DFT-PBE run on rock-salt MgO, (0 0 1) face, 4.2 Å film finished: mean distance to the closest neighbouring atom = 2.127 Å, separation of the film's two opposite outermost atomic planes = 2.187 Å, minimum interatomic distance = 2.127 Å
DFT-PBEsol run on Co2B [I4/mcm, no. 140], (1 0 1) face, 6.4 Å film finished: mean distance to the closest neighbouring atom = 2.032 Å, separation of the film's two opposite outermost atomic planes = 5.150 Å, minimum interatomic distance = 1.988 Å
DFT-PBEsol run on chalcopyrite ZnSnAs2 [I-42d, no. 122], (1 1 0) face, 4.1 Å film finished: mean distance to the closest neighbouring atom = 2.465 Å, separation of the film's two opposite outermost atomic planes = 2.744 Å, minimum interatomic distance = 2.404 Å
rev-vdW-DF2 run on Ge4SSe3 [Pmc21, no. 26], atomically thin sheet, 1 layer finished: mean distance to the closest neighbouring atom = 2.508 Å, thickness excluding van der Waals radii = 2.613 Å, length of lattice vector a = 3.900 Å, cell parameter along the b axis = 8.499 Å
DFT (r2SCAN) run on RuNiSi2 [P21], (100) surface, 13.7 Å film finished: mean distance to the closest neighbouring atom = 2.342 Å, separation of the film's two opposite outermost atomic planes = 12.58 Å, minimum interatomic distance = 2.298 Å
DFT-PBE run on Ti2N2O [Cmc21, no. 36], (1 1 0) face, 20.8 Å film (remark: doubtful: the cells may differ in a second way, such as a distortion that only some of them made, so their differences needn't come from the stated change) finished: mean distance to the closest neighbouring atom = 1.878 Å, separation of the film's two opposite outermost atomic planes = 16.92 Å, minimum interatomic distance = 1.796 Å
r²SCAN+D3(BJ) run on 4H-SnS2, atomically thin sheet, 2 layers finished: mean distance to the closest neighbouring atom = 2.569 Å, thickness excluding van der Waals radii = 8.907 Å, average interlayer spacing = 5.979 Å
DFT-PBE run on TiMo [Cmmm], (100) surface, 4.8 Å film finished: mean distance to the closest neighbouring atom = 2.583 Å, separation of the film's two opposite outermost atomic planes = 3.009 Å, minimum interatomic distance = 2.538 Å
DFT (r2SCAN) run on ThCoGa4 [Cmcm, no. 63], (1 1 0) face, 8.0 Å film finished: mean distance to the closest neighbouring atom = 2.519 Å, separation of the film's two opposite outermost atomic planes = 6.809 Å, minimum interatomic distance = 2.368 Å
PBE+D3(BJ) run on Pt5S2Se8 [C2/m, no. 12], atomically thin sheet, 2 layers finished: mean distance to the closest neighbouring atom = 2.474 Å, thickness excluding van der Waals radii = 7.739 Å, average interlayer spacing = 4.979 Å
DFT (LDA) run on HfTiN2 [P4/mmm, no. 123], (1 1 0) face, 6.5 Å film finished: mean distance to the closest neighbouring atom = 2.100 Å, separation of the film's two opposite outermost atomic planes = 4.472 Å, minimum interatomic distance = 1.981 Å
DFT-PBE run on MgLiBi [F-43m, no. 216], (1 1 0) face, 7.0 Å film (remark: doubtful: the cells may differ in a second way, such as a distortion that only some of them made, so their differences needn't come from the stated change) finished: mean distance to the closest neighbouring atom = 2.772 Å, separation of the film's two opposite outermost atomic planes = 6.531 Å, minimum interatomic distance = 2.701 Å